Q: What does r2SCAN+rVV10 give for the reaction EtOH → OEt* + H* (by O-H scission, opening one of the surface's Si-Si bonds; EtOH = ethanol) on 2×1-reconstructed Si(100) with both atoms of each dimer terminated by one H apiece (surface cell area 1.18 nm²) (remark: this method missed its lab check on barriers)?
A: The Ea from the adsorbed state is 1.15 eV and the transition-state energy relative to the separated reactants is 0.82 eV.

Q: What does ωB97M-V//r2SCAN+rVV10 give for the reaction Co(CO)3(NO) → Co(CO)2(NO)* + CO on methylated amorphous SiO2 (a model of SiOCH), with 2.8 Si-CH3 and 1.4 OH per nm² (1.45 nm² cell) (remark: r2SCAN+rVV10 missed its lab check on barriers; its electronic state is in doubt; one patch of a glass that a learned potential made; the slab may have a lower form)?
A: The Ea from the adsorbed state is 1.31 eV and the transition-state energy relative to the separated reactants is 0.76 eV.